formula; space group; method; polycrystalline shear modulus in the Voigt-Reuss-Hill approximation [GPa]; Young's modulus E in the Hill approximation [GPa]
monoclinic ScGaAl2N4; Pm; PET-MAD-S 1.6 (machine-learned potential); 88.73; 229.0